crystal  symmetry  system  theory  uniaxial normal stress (compression negative) [GPa]
MgAs$_2$O$_6$  P$\bar{3}$1m, trigonal  -2.4% [11$\bar{2}$0] uniaxial strain, lateral dimensions fixed  r²SCAN  -9.769
InGa$_3$PSb$_3$  P3m1, trigonal  uniaxial [0001] strain of +2%  HSE12  2.327
CsYIn$_2$I$_4$Br$_2$  P1, triclinic  uniaxial [001] strain of -1%  r²SCAN  -0.062
Si$_2$CGe  Pmm2, orthorhombic  uniaxial [010] strain of -1.5%  HSE06  -3.464